Computed values

The complex formed by a boron substitutional on gallium and a cadmium substitutional on gallium in hexagonal GaN (charge 0, spin 1/2, about C1 symmetry, nucleus: Ga with 4 N at 1.94 to 2.00 Å, 3.28 Å from the atom with the most spin) was studied in HSE06 (remark: the isotropic part lacks core polarization), where its ⁶⁹Ga isotropic hyperfine coupling equals -13.0 MHz and its axial hyperfine coupling constant b of ⁶⁹Ga (with A∥ = a + 2b) equals 0.52 MHz.
Within DD-PBE0 on HSE06 geometries, the complex formed by a phosphorus vacancy and interstitial hydrogen in 3C-GaP (charge +1, spin 1/2, about Cs symmetry, nucleus: Ga with 3 P at 2.34 to 2.37 Å, with the most spin) (remark: this charge is never the stable one; the isotropic part lacks core polarization) is found to have a ⁶⁹Ga isotropic hyperfine coupling of 1045 MHz and an axial hyperfine coupling constant b of ⁶⁹Ga (with A∥ = a + 2b) of 64.2 MHz.
Within DD-PBE0 on HSE06 geometries, Fe on Ga's site next to Zr on Ga's site in beta-Ga2O3 in C2/m (charge +1, spin 5/2, on the Ga site with 6 O at a mean 2.00 Å and the Ga site with 6 O at a mean 2.00 Å, about C1 symmetry, nucleus: Ga with 4 O at 1.83 to 1.86 Å, 3.29 Å from the atom with the most spin) (remark: the isotropic part lacks core polarization) is found to have a ⁶⁹Ga isotropic hyperfine coupling of 5.25 MHz and an axial hyperfine coupling constant b of ⁶⁹Ga (with A∥ = a + 2b) of 0.82 MHz.
The complex formed by a nitrogen substitutional on arsenic and interstitial hydrogen in ZB GaAs (charge 0, spin 1/2, about C3v symmetry, nucleus: Ga with 4 As at 2.44 to 2.45 Å, 3.9 Å from the atom with the most spin, mean of 3 alike) was studied in HSE06 (remark: the isotropic part lacks core polarization), where its ⁶⁹Ga isotropic hyperfine coupling equals 124 MHz and its axial hyperfine coupling constant b of ⁶⁹Ga (with A∥ = a + 2b) equals 5.66 MHz.
The complex formed by a carbon substitutional on oxygen and a gallium substitutional on aluminum in sapphire (Al2O3) (charge +3, spin 1/2, about C1 symmetry, nucleus: Ga with 5 O at 1.91 to 2.05 Å and 1 C at 2.12 Å, part of the defect, 2.12 Å from the atom with the most spin) was studied in DD-PBE0 on HSE06 geometries (remark: the isotropic part lacks core polarization), where its ⁶⁹Ga isotropic hyperfine coupling equals 91.6 MHz and its axial hyperfine coupling constant b of ⁶⁹Ga (with A∥ = a + 2b) equals 19.2 MHz.